DFT results

Al(C2H5)3* ⟶ Al(C2H5)2* + C2H5* on Al/Ni-terminated NiAl(110) with an iPr-amd areal density of 1.2 per nm², 1.64 nm² cell, iPr-amd: N,N'-diisopropylacetamidinate / r²SCAN+rVV10//rev-vdW-DF2 (remark: the same calculation in rev-vdW-DF2 missed its lab check on clean surfaces' barriers; the layer rearranges into a higher form than its reference, and a lower one may exist; an earlier saddle may be higher) / activation energy from the adsorbed reactant: 0.22 eV
reaction Al(N(CH3)2)(hfac)* → Al(N(CH3)2)* + hfac* on Al/Cu-terminated θ-CuAl2(101), hfac: hexafluoroacetylacetonate / optB88-vdW//rev-vdW-DF2 (remark: the same calculation in rev-vdW-DF2 missed its lab check; the surface itself rearranges; a much lower path may exist; DFT didn't follow the whole path) / activation energy from the adsorbed reactant: 1.74 eV
Ti(CH3)2* → Ti(CH3)* + CH3* on Si/Ti-terminated Ti5Si3(0001) / optB88-vdW//rev-vdW-DF2 (remark: the same calculation in rev-vdW-DF2 missed its lab check; the program warned about an electronic state) / activation energy from the adsorbed reactant: 0.62 eV
reaction Mo(cyclo[CCHCHCHCH])* → Mo* + cyclo[CCHCHCHCH]* on Si-terminated hexagonal MoSi2(10-11) / r²SCAN+rVV10//rev-vdW-DF2 (remark: the same calculation in rev-vdW-DF2 missed its lab check; DFT didn't follow the whole path) / activation energy from the adsorbed reactant: 2.28 eV
cyclo[C(O)CCHCHCCCH2CH2]* → CHCHCC(O)CH2CH2CC* on Ir(100) / rev-vdW-DF2 (remark: this method missed its lab check) / activation energy from the adsorbed reactant: 0.89 eV
Nb(CH3)3Cl2(ads) → Nb(CH2)(CH3)2Cl2(ads) + H(ads) on NbSi2(10-12) (Si termination, Si precoverage 13.7 nm⁻²), 1.53 nm² cell / r²SCAN+rVV10//rev-vdW-DF2 (remark: the same calculation in rev-vdW-DF2 missed its lab check on clean surfaces' barriers; an adsorbed state may be short-lived; a ligand has nearly left the adsorbed molecule; the layer has a lower arrangement that the search missed) / activation energy from the adsorbed reactant: 1.47 eV
HCHO* → HCO* + H* on Ru(0001) precovered with 9.8 CO/nm², 1.02 nm² cell / optB88-vdW//rev-vdW-DF2 (remark: the same calculation in rev-vdW-DF2 missed its lab check on clean surfaces' barriers) / activation energy from the adsorbed reactant: 0.53 eV / reverse Ea relative to isolated adsorbed products: 0.79 eV / transition-state energy relative to that on the clean surface, both referenced to the gas phase: 0.50 eV
the reaction SiH2Cl2* → SiHCl2* + H* on Si-terminated NiSi2(111) precovered with 5.2 CH2CHCH2 per nm², 1.15 nm² cell / optB88-vdW//rev-vdW-DF2 (remark: the same calculation in rev-vdW-DF2 missed its lab check on clean surfaces' barriers; the surface itself rearranges; the layer has a lower arrangement that the search missed; the barrier may be too high, as the path starts above the reactants' lowest state; the layer rearranges into a higher form than its reference, and a lower one may exist; the search may have missed a lower arrangement of the layer) / activation energy from the adsorbed reactant: 1.96 eV / reverse Ea relative to isolated adsorbed products: 1.94 eV
reaction Cu(P(CH3)3)(Cp)* → Cu(Cp)* + P(CH3)3* on Cu(111) / rev-vdW-DF2 (remark: this method missed its lab check) / activation energy from the adsorbed reactant: 0.41 eV / transition-state energy relative to the gas-phase reactant: -1.31 eV
splitting of surface-bound NH3 into surface-bound NH2 and H on the Al/Co-terminated (110) face of CoAl already carrying 6.6 AlCl adsorbates per square nanometer, 0.91 nm² cell / RPBE//rev-vdW-DF2 / activation energy from the adsorbed reactant: 1.20 eV / reverse Ea relative to isolated adsorbed products: 1.19 eV / transition-state energy relative to that on the clean surface, both referenced to the gas phase: 0.37 eV
the reaction N2O* → N2* + O* on Rh(111) precovered with 1.3 hfac per nm², 1.57 nm² cell, hfac: hexafluoroacetylacetonate / r²SCAN+rVV10//rev-vdW-DF2 (remark: the same calculation in rev-vdW-DF2 missed its lab check on clean surfaces' barriers; the slab's lower magnetic state isn't used) / activation energy from the adsorbed reactant: 0.13 eV / reverse Ea relative to isolated adsorbed products: 2.96 eV / transition-state energy relative to the gas-phase reactant: -0.55 eV
dissociation of adsorbed (CH3)3CNH2 to adsorbed (CH3)3CNH and H on Mo(110) with 2.3 preadsorbed acetylacetonate ligands per nm², 1.75 nm² cell, acac: acetylacetonate / rev-vdW-DF2 (remark: this method missed its lab check on clean surfaces' barriers; the layer has a lower arrangement that the search missed; the barrier may be too high, as the path starts above the reactants' lowest state) / activation energy from the adsorbed reactant: 1.06 eV
reaction O2* → 2 O* on Si-terminated ZrSi2(021) (axes c < a < b) / RPBE//rev-vdW-DF2 (remark: it probably has a faster way to split; the saddle is mainly another motion than the bond's breaking) / activation energy from the adsorbed reactant: 0.09 eV / transition-state energy relative to the gas-phase reactant: -2.13 eV
H elimination from adsorbed SiH2Cl2 to adsorbed SiHCl2 on Si-terminated IrSi(011) (lattice axes b < a < c) carrying 19.1 Ir/nm², 1.57 nm² cell / rev-vdW-DF2 (remark: this method missed its lab check on clean surfaces' barriers; the surface itself rearranges; it may split as it lands; the saddle is mainly another motion than the bond's breaking) / activation energy from the adsorbed reactant: 0.10 eV
dissociation of adsorbed CH3CH(CH)N into adsorbed CH3C(CH)N and H on the Co/Si-terminated CoSi2(110) surface / RPBE//rev-vdW-DF2 / activation energy from the adsorbed reactant: 0.70 eV
reaction CO2* → CO* + O* on Si-terminated Mo3Si(110) precovered with 17.0 O per nm², 1.35 nm² cell / optB88-vdW//rev-vdW-DF2 (remark: the same calculation in rev-vdW-DF2 missed its lab check on clean surfaces' barriers; the surface itself rearranges; the layer rearranges into a lower form than its reference; an adsorbed state may be short-lived; the layer has a lower arrangement that the search missed; counts from the reactant's rearranged layer; the top may be too high, as its layer is in a higher form than the reactant's; the search may have missed a lower arrangement of the layer; may include a further rebuilding of the surface) / activation energy from the adsorbed reactant: 1.65 eV